Relaxed structures from a DFT study of the step S-H* + Hf(NMe2)4 → S-Hf(NMe2)3* + HNMe2 on Ge(100)-(2×1), with one SH and one H on each dimer, and every SH on the same side of the row

They can include metastable forms, forms that only their symmetry keeps from distorting, and reference structures, such as a clean host or a free molecule. Many lattices were held, and may come from another functional. Learned potentials proposed many of the starting structures, and made any amorphous part.

A slab (56 Ge, 24 H and 4 S atoms), relaxed in r2SCAN+rVV10 with the first 32 atoms held:
84
Lattice="11.3135 0 0 0 11.3135 0 0 0 22" pbc="T T F"
H 3.677 0.849 4.758
H 9.332 0.846 4.752
H 4.809 1.98 4.756
H 10.468 1.982 4.751
H 0.847 3.673 4.751
H 6.505 3.678 4.758
H 1.982 4.81 4.752
H 7.637 4.81 4.756
H 3.674 6.502 4.75
H 9.333 6.506 4.758
H 4.812 7.638 4.751
H 10.465 7.64 4.755
H 0.85 9.334 4.759
H 6.503 9.33 4.751
H 1.98 10.467 4.756
H 7.641 10.466 4.75
Ge 2.828 0 5.688
Ge 8.485 0 5.688
Ge 0 2.828 5.688
Ge 5.657 2.828 5.688
Ge 2.828 5.657 5.688
Ge 8.485 5.657 5.688
Ge 0 8.485 5.688
Ge 5.657 8.485 5.688
Ge 1.414 1.414 7.103
Ge 7.071 1.414 7.103
Ge 4.243 4.243 7.103
Ge 9.899 4.243 7.103
Ge 1.414 7.071 7.103
Ge 7.071 7.071 7.103
Ge 4.243 9.899 7.103
Ge 9.899 9.899 7.103
Ge 11.292 0.021 8.517
Ge 8.508 2.806 8.51
Ge 2.805 2.852 8.515
Ge 0.021 5.636 8.511
Ge 5.636 5.678 8.517
Ge 2.851 8.462 8.51
Ge 8.462 8.508 8.516
Ge 5.678 11.293 8.511
Ge 4.245 1.414 9.845
Ge 7.075 4.24 9.845
Ge 9.902 7.071 9.845
Ge 1.418 9.896 9.846
Ge 9.895 1.416 10.011
Ge 1.41 4.245 10.011
Ge 4.238 7.073 10.011
Ge 7.066 9.902 10.011
Ge 5.669 2.819 11.215
Ge 8.497 5.648 11.215
Ge 0.012 8.476 11.217
Ge 2.841 11.304 11.215
Ge 8.475 0.007 11.473
Ge 11.303 2.836 11.472
Ge 2.818 5.664 11.473
Ge 5.647 8.493 11.473
Ge 1.488 1.339 12.745
Ge 4.317 4.168 12.746
Ge 7.145 6.996 12.747
Ge 9.973 9.824 12.748
Ge 6.994 1.492 12.795
Ge 9.822 4.321 12.794
Ge 1.337 7.148 12.795
Ge 4.166 9.978 12.795
Ge 3.358 2.302 14.008
Ge 6.187 5.131 14.01
Ge 9.016 7.958 14.013
Ge 0.53 10.788 14.009
Ge 5.134 0.523 14.06
Ge 7.963 3.351 14.061
Ge 10.792 6.178 14.061
Ge 2.306 9.008 14.061
H 5.487 0.17 15.521
H 8.316 2.999 15.522
H 11.147 5.824 15.521
H 2.659 8.656 15.522
S 11.288 0.259 16.04
S 2.804 3.084 16.041
S 5.634 5.915 16.043
S 8.46 8.739 16.05
H 2.307 1.917 16.491
H 5.138 4.748 16.494
H 7.965 7.569 16.496
H 10.801 10.403 16.495

A slab (56 Ge, 24 H and 4 S atoms), relaxed in rev-vdW-DF2 with the first 32 atoms held:
84
Lattice="11.3135 0 0 0 11.3135 0 0 0 22" pbc="T T F"
H 3.677 0.849 4.758
H 9.332 0.846 4.752
H 4.809 1.98 4.756
H 10.468 1.982 4.751
H 0.847 3.673 4.751
H 6.505 3.678 4.758
H 1.982 4.81 4.752
H 7.637 4.81 4.756
H 3.674 6.502 4.75
H 9.333 6.506 4.758
H 4.812 7.638 4.751
H 10.465 7.64 4.755
H 0.85 9.334 4.759
H 6.503 9.33 4.751
H 1.98 10.467 4.756
H 7.641 10.466 4.75
Ge 2.828 0 5.688
Ge 8.485 0 5.688
Ge 0 2.828 5.688
Ge 5.657 2.828 5.688
Ge 2.828 5.657 5.688
Ge 8.485 5.657 5.688
Ge 0 8.485 5.688
Ge 5.657 8.485 5.688
Ge 1.414 1.414 7.103
Ge 7.071 1.414 7.103
Ge 4.243 4.243 7.103
Ge 9.899 4.243 7.103
Ge 1.414 7.071 7.103
Ge 7.071 7.071 7.103
Ge 4.243 9.899 7.103
Ge 9.899 9.899 7.103
Ge 11.294 0.019 8.558
Ge 2.809 2.848 8.558
Ge 8.505 2.809 8.552
Ge 0.02 5.637 8.553
Ge 5.638 5.676 8.559
Ge 2.848 8.465 8.552
Ge 8.465 8.504 8.559
Ge 5.677 11.293 8.552
Ge 4.247 1.413 9.933
Ge 7.076 4.241 9.934
Ge 9.903 7.07 9.934
Ge 1.419 9.897 9.934
Ge 9.895 1.415 10.082
Ge 1.41 4.243 10.084
Ge 4.237 7.071 10.082
Ge 7.067 9.899 10.084
Ge 5.672 2.816 11.345
Ge 8.501 5.645 11.347
Ge 0.014 8.473 11.347
Ge 2.845 11.301 11.345
Ge 8.475 0.006 11.579
Ge 11.304 2.834 11.58
Ge 2.819 5.662 11.58
Ge 5.646 8.491 11.579
Ge 1.487 1.345 12.903
Ge 4.314 4.174 12.904
Ge 7.137 7 12.904
Ge 9.972 9.835 12.904
Ge 7.003 1.483 12.953
Ge 9.833 4.312 12.954
Ge 1.346 7.139 12.954
Ge 4.175 9.969 12.954
Ge 3.35 2.314 14.205
Ge 6.178 5.141 14.208
Ge 9.007 7.969 14.21
Ge 0.523 10.8 14.206
Ge 5.142 0.516 14.261
Ge 7.97 3.344 14.259
Ge 10.804 6.167 14.264
Ge 2.313 9.001 14.259
H 5.517 0.145 15.736
H 8.343 2.972 15.734
H 11.181 5.792 15.737
H 2.686 8.63 15.734
S 11.249 0.303 16.24
S 2.755 3.132 16.235
S 5.596 5.96 16.241
S 8.415 8.792 16.255
H 2.241 1.958 16.69
H 5.07 4.789 16.693
H 7.904 7.615 16.707
H 10.729 10.443 16.692

A slab (56 Ge, 24 H and 4 S atoms), relaxed in PBEsol with the first 32 atoms held:
84
Lattice="11.3135 0 0 0 11.3135 0 0 0 22" pbc="T T F"
H 3.677 0.849 4.758
H 9.332 0.846 4.752
H 4.809 1.98 4.756
H 10.468 1.982 4.751
H 0.847 3.673 4.751
H 6.505 3.678 4.758
H 1.982 4.81 4.752
H 7.637 4.81 4.756
H 3.674 6.502 4.75
H 9.333 6.506 4.758
H 4.812 7.638 4.751
H 10.465 7.64 4.755
H 0.85 9.334 4.759
H 6.503 9.33 4.751
H 1.98 10.467 4.756
H 7.641 10.466 4.75
Ge 2.828 0 5.688
Ge 8.485 0 5.688
Ge 0 2.828 5.688
Ge 5.657 2.828 5.688
Ge 2.828 5.657 5.688
Ge 8.485 5.657 5.688
Ge 0 8.485 5.688
Ge 5.657 8.485 5.688
Ge 1.414 1.414 7.103
Ge 7.071 1.414 7.103
Ge 4.243 4.243 7.103
Ge 9.899 4.243 7.103
Ge 1.414 7.071 7.103
Ge 7.071 7.071 7.103
Ge 4.243 9.899 7.103
Ge 9.899 9.899 7.103
Ge 11.291 0.022 8.527
Ge 8.506 2.807 8.524
Ge 2.804 2.853 8.526
Ge 0.019 5.637 8.524
Ge 5.635 5.68 8.527
Ge 2.85 8.464 8.524
Ge 8.46 8.51 8.527
Ge 5.676 11.294 8.524
Ge 4.243 1.418 9.869
Ge 7.074 4.244 9.871
Ge 9.899 7.075 9.87
Ge 1.417 9.901 9.87
Ge 9.896 1.415 10.032
Ge 1.41 4.245 10.032
Ge 4.239 7.072 10.032
Ge 7.066 9.902 10.032
Ge 5.666 2.823 11.254
Ge 8.495 5.653 11.255
Ge 0.009 8.48 11.254
Ge 2.838 11.309 11.254
Ge 8.476 0.007 11.502
Ge 11.305 2.834 11.503
Ge 2.82 5.662 11.503
Ge 5.648 8.492 11.503
Ge 1.488 1.343 12.8
Ge 6.995 1.492 12.83
Ge 4.316 4.171 12.801
Ge 9.825 4.32 12.83
Ge 7.142 6.998 12.801
Ge 1.34 7.148 12.83
Ge 9.975 9.83 12.799
Ge 4.168 9.978 12.83
Ge 5.135 0.524 14.103
Ge 3.362 2.301 14.07
Ge 7.963 3.352 14.102
Ge 6.19 5.129 14.071
Ge 10.796 6.176 14.103
Ge 9.021 7.957 14.072
Ge 2.306 9.01 14.102
Ge 0.535 10.788 14.07
H 5.497 0.163 15.575
H 8.325 2.992 15.574
H 11.16 5.814 15.574
H 2.668 8.649 15.574
S 0.003 0.232 16.119
S 2.831 3.055 16.12
S 5.658 5.888 16.12
S 8.488 8.72 16.132
H 2.313 1.867 16.541
H 5.145 4.699 16.545
H 10.796 10.359 16.541
H 7.975 7.53 16.554

A slab (6 C, 56 Ge, 41 H, 1 Hf, 3 N and 4 S atoms), relaxed in r2SCAN+rVV10 with the first 32 atoms held:
111
Lattice="11.3135 0 0 0 11.3135 0 0 0 27" pbc="T T F"
H 3.677 0.849 4.758
H 9.332 0.846 4.752
H 4.809 1.98 4.756
H 10.468 1.982 4.751
H 0.847 3.673 4.751
H 6.505 3.678 4.758
H 1.982 4.81 4.752
H 7.637 4.81 4.756
H 3.674 6.502 4.75
H 9.333 6.506 4.758
H 4.812 7.638 4.751
H 10.465 7.64 4.755
H 0.85 9.334 4.759
H 6.503 9.33 4.751
H 1.98 10.467 4.756
H 7.641 10.466 4.75
Ge 2.828 0 5.688
Ge 8.485 0 5.688
Ge 0 2.828 5.688
Ge 5.657 2.828 5.688
Ge 2.828 5.657 5.688
Ge 8.485 5.657 5.688
Ge 0 8.485 5.688
Ge 5.657 8.485 5.688
Ge 1.414 1.414 7.103
Ge 7.071 1.414 7.103
Ge 4.243 4.243 7.103
Ge 9.899 4.243 7.103
Ge 1.414 7.071 7.103
Ge 7.071 7.071 7.103
Ge 4.243 9.899 7.103
Ge 9.899 9.899 7.103
Ge 11.295 0.022 8.518
Ge 2.806 2.847 8.518
Ge 8.512 2.804 8.511
Ge 0.022 5.634 8.511
Ge 5.635 5.681 8.515
Ge 2.848 8.467 8.515
Ge 8.459 8.509 8.515
Ge 5.677 11.292 8.511
Ge 7.079 4.244 9.838
Ge 9.898 7.07 9.839
Ge 4.243 1.408 9.85
Ge 1.423 9.906 9.857
Ge 9.904 1.417 10.016
Ge 1.406 4.237 10.012
Ge 4.238 7.074 10.011
Ge 7.066 9.905 10.012
Ge 5.669 2.826 11.201
Ge 8.502 5.644 11.213
Ge 0.001 8.479 11.206
Ge 2.845 11.309 11.245
Ge 8.479 0.012 11.472
Ge 11.311 2.827 11.494
Ge 2.819 5.654 11.463
Ge 5.648 8.494 11.474
Ge 4.305 4.148 12.736
Ge 7.145 6.992 12.735
Ge 1.507 1.347 12.795
Ge 6.996 1.508 12.777
Ge 9.814 4.316 12.804
Ge 1.327 7.137 12.763
Ge 9.972 9.827 12.753
Ge 4.175 9.969 12.821
Ge 6.146 5.153 14
Ge 9.012 7.953 14.005
Ge 2.293 8.975 14.042
Ge 0.534 10.776 14.021
Ge 5.163 0.529 14.06
Ge 3.383 2.304 14.079
Ge 7.934 3.371 14.067
Ge 10.794 6.178 14.055
H 5.595 0.226 15.509
H 8.291 2.998 15.525
H 11.16 5.837 15.516
H 2.593 8.536 15.489
S 5.477 5.996 15.973
S 11.289 0.167 16.087
S 2.836 3.142 16.06
S 8.429 8.714 16.053
H 4.618 4.979 16.227
H 4.265 9.93 16.426
H 10.66 10.336 16.422
H 7.925 7.544 16.486
H 2.733 10.67 16.932
C 3.715 10.326 17.293
H 6.37 10.625 17.564
H 5.935 2.857 17.744
N 4.442 0.088 17.939
H 3.532 9.481 17.977
Hf 3.392 1.796 18.1
C 5.748 10.983 18.398
H 11.197 2.427 18.628
H 5.924 4.415 18.57
C 5.787 3.336 18.724
H 1.298 3.477 18.782
H 6.268 0.498 18.885
N 1.694 1.427 19.1
H 5.669 10.158 19.122
H 0.16 11.292 19.115
C 0.815 2.579 19.195
N 4.473 3.025 19.261
H 6.592 2.979 19.386
H 1.78 10.693 19.523
C 1.099 0.226 19.634
H 0.551 2.802 20.24
H 4.272 4.762 20.445
C 4.22 3.666 20.529
H 0.865 0.338 20.704
H 3.228 3.396 20.899
H 4.959 3.362 21.287

A slab (6 C, 56 Ge, 41 H, 1 Hf, 3 N and 4 S atoms), relaxed in rev-vdW-DF2 with the first 32 atoms held:
111
Lattice="11.3135 0 0 0 11.3135 0 0 0 27" pbc="T T F"
H 3.677 0.849 4.758
H 9.332 0.846 4.752
H 4.809 1.98 4.756
H 10.468 1.982 4.751
H 0.847 3.673 4.751
H 6.505 3.678 4.758
H 1.982 4.81 4.752
H 7.637 4.81 4.756
H 3.674 6.502 4.75
H 9.333 6.506 4.758
H 4.812 7.638 4.751
H 10.465 7.64 4.755
H 0.85 9.334 4.759
H 6.503 9.33 4.751
H 1.98 10.467 4.756
H 7.641 10.466 4.75
Ge 2.828 0 5.688
Ge 8.485 0 5.688
Ge 0 2.828 5.688
Ge 5.657 2.828 5.688
Ge 2.828 5.657 5.688
Ge 8.485 5.657 5.688
Ge 0 8.485 5.688
Ge 5.657 8.485 5.688
Ge 1.414 1.414 7.103
Ge 7.071 1.414 7.103
Ge 4.243 4.243 7.103
Ge 9.899 4.243 7.103
Ge 1.414 7.071 7.103
Ge 7.071 7.071 7.103
Ge 4.243 9.899 7.103
Ge 9.899 9.899 7.103
Ge 11.297 0.02 8.56
Ge 2.806 2.845 8.56
Ge 8.511 2.806 8.551
Ge 0.02 5.635 8.552
Ge 5.637 5.681 8.556
Ge 2.845 8.47 8.554
Ge 8.46 8.507 8.557
Ge 5.674 11.294 8.552
Ge 4.242 1.406 9.938
Ge 7.082 4.247 9.922
Ge 9.901 7.071 9.926
Ge 1.425 9.907 9.945
Ge 9.905 1.418 10.087
Ge 1.402 4.235 10.085
Ge 4.237 7.075 10.081
Ge 7.066 9.906 10.085
Ge 5.674 2.825 11.324
Ge 8.511 5.638 11.342
Ge 0.002 8.481 11.338
Ge 2.847 11.306 11.379
Ge 8.478 0.016 11.578
Ge 11.311 2.825 11.606
Ge 2.818 5.654 11.565
Ge 5.645 8.498 11.579
Ge 7.004 1.505 12.934
Ge 4.295 4.148 12.883
Ge 7.138 6.995 12.88
Ge 1.335 7.13 12.919
Ge 9.968 9.841 12.909
Ge 1.504 1.355 12.957
Ge 9.82 4.303 12.971
Ge 4.18 9.958 12.984
Ge 6.125 5.171 14.182
Ge 9.002 7.961 14.194
Ge 2.294 8.966 14.247
Ge 0.523 10.789 14.223
Ge 5.173 0.521 14.258
Ge 3.378 2.315 14.272
Ge 7.93 3.371 14.273
Ge 10.807 6.167 14.256
H 5.627 0.205 15.721
H 8.302 2.975 15.746
H 11.195 5.813 15.733
H 2.615 8.501 15.705
S 5.412 6.073 16.137
S 2.811 3.203 16.248
S 11.248 0.214 16.291
S 8.389 8.767 16.252
H 4.529 5.054 16.386
H 10.587 10.383 16.622
H 7.882 7.587 16.701
H 4.204 9.952 16.698
H 2.679 10.744 17.195
C 3.663 10.386 17.563
H 6.34 10.628 17.826
H 6.016 2.887 17.879
N 4.419 0.152 18.18
Hf 3.421 1.905 18.314
H 3.466 9.558 18.277
H 6.054 4.484 18.659
C 5.719 11.027 18.655
H 11.202 2.588 18.904
C 5.891 3.405 18.851
H 1.313 3.655 18.981
H 6.263 0.546 19.126
H 0.197 0.137 19.449
N 1.725 1.608 19.362
C 0.843 2.765 19.442
N 4.572 3.144 19.416
H 5.616 10.216 19.405
H 6.701 3.047 19.521
H 1.84 10.882 19.874
C 1.145 0.419 19.953
H 0.604 3.024 20.494
H 4.43 4.937 20.544
C 4.351 3.837 20.669
H 0.917 0.574 21.028
H 3.35 3.605 21.063
H 5.097 3.539 21.433

A slab (6 C, 56 Ge, 41 H, 1 Hf, 3 N and 4 S atoms), relaxed in PBEsol with the first 32 atoms held:
111
Lattice="11.3135 0 0 0 11.3135 0 0 0 27" pbc="T T F"
H 3.677 0.849 4.758
H 9.332 0.846 4.752
H 4.809 1.98 4.756
H 10.468 1.982 4.751
H 0.847 3.673 4.751
H 6.505 3.678 4.758
H 1.982 4.81 4.752
H 7.637 4.81 4.756
H 3.674 6.502 4.75
H 9.333 6.506 4.758
H 4.812 7.638 4.751
H 10.465 7.64 4.755
H 0.85 9.334 4.759
H 6.503 9.33 4.751
H 1.98 10.467 4.756
H 7.641 10.466 4.75
Ge 2.828 0 5.688
Ge 8.485 0 5.688
Ge 0 2.828 5.688
Ge 5.657 2.828 5.688
Ge 2.828 5.657 5.688
Ge 8.485 5.657 5.688
Ge 0 8.485 5.688
Ge 5.657 8.485 5.688
Ge 1.414 1.414 7.103
Ge 7.071 1.414 7.103
Ge 4.243 4.243 7.103
Ge 9.899 4.243 7.103
Ge 1.414 7.071 7.103
Ge 7.071 7.071 7.103
Ge 4.243 9.899 7.103
Ge 9.899 9.899 7.103
Ge 11.294 0.023 8.529
Ge 2.805 2.848 8.527
Ge 8.511 2.806 8.524
Ge 0.022 5.632 8.523
Ge 5.634 5.682 8.524
Ge 2.847 8.47 8.528
Ge 8.458 8.51 8.524
Ge 5.674 11.294 8.524
Ge 4.237 1.41 9.875
Ge 7.075 4.245 9.864
Ge 9.896 7.071 9.86
Ge 1.423 9.913 9.884
Ge 9.905 1.418 10.036
Ge 1.406 4.233 10.032
Ge 4.238 7.073 10.029
Ge 7.066 9.904 10.03
Ge 5.667 2.821 11.24
Ge 0.002 8.479 11.24
Ge 2.835 0.008 11.292
Ge 8.497 5.649 11.25
Ge 8.478 0.011 11.498
Ge 0.002 2.825 11.527
Ge 2.823 5.648 11.49
Ge 5.647 8.494 11.499
Ge 7 1.5 12.819
Ge 4.305 4.146 12.786
Ge 9.816 4.315 12.834
Ge 7.135 6.992 12.789
Ge 1.334 7.134 12.798
Ge 9.975 9.832 12.791
Ge 4.174 9.968 12.849
Ge 1.503 1.357 12.869
Ge 5.161 0.52 14.108
Ge 3.398 2.304 14.149
Ge 7.937 3.371 14.102
Ge 6.149 5.144 14.059
Ge 10.797 6.175 14.093
Ge 9.018 7.952 14.05
Ge 2.295 8.979 14.081
Ge 0.531 10.767 14.082
H 2.621 8.552 15.543
H 5.567 0.203 15.58
H 8.304 2.995 15.571
H 11.164 5.83 15.568
S 5.506 5.887 16.075
S 8.471 8.712 16.121
S 11.28 0.067 16.175
S 2.962 3.152 16.162
H 4.613 4.845 16.244
H 10.58 10.23 16.412
H 4.207 9.949 16.509
H 8.067 7.5 16.586
H 2.703 10.706 17.114
C 3.711 10.345 17.422
H 6.389 10.571 17.601
H 5.977 2.793 17.898
N 4.488 0.084 18.042
H 3.552 9.485 18.109
Hf 3.441 1.792 18.209
C 5.795 10.956 18.459
H 11.22 2.432 18.712
H 5.975 4.388 18.68
H 1.341 3.483 18.834
H 6.357 0.468 18.925
C 5.815 3.306 18.87
N 1.722 1.428 19.18
H 5.724 10.129 19.198
H 0.185 11.286 19.168
C 0.855 2.585 19.27
N 4.491 3.03 19.389
H 6.612 2.955 19.562
H 1.809 10.691 19.631
C 1.119 0.234 19.713
H 0.599 2.828 20.324
H 4.308 4.799 20.54
C 4.223 3.695 20.638
H 0.853 0.358 20.785
H 3.206 3.457 20.992
H 4.941 3.382 21.427
